Within DFT (LDA), rhombohedral PtN₂O₂ [#166] (P = 3 GPa) is found to have a lowest q = 0 optical phonon frequency ν_opt (minus sign if imaginary) of 96.37 cm-1.
trigonal VWSe₃Te [#156] (fixed TaWSe₃Te cell) was studied in rVV10, where its lowest q = 0 optical phonon frequency ν_opt (minus sign if imaginary) equals 17.78 cm-1.
Within DFT-PBEsol, rhombohedral MgHg₆Se₅Te₂ [#160] (-2.4% (0001) biaxial strain, out-of-plane dimension fixed) is found to have a lowest q = 0 optical phonon frequency ν_opt (minus sign if imaginary) of 11.34 cm-1.
Cd3Zn3S2Se4 [P3m1] (+1.6% uniaxial strain along [1-100]) was studied in DFT (r2SCAN), where its lowest q = 0 optical phonon frequency ν_opt (minus sign if imaginary) equals 24.33 cm-1.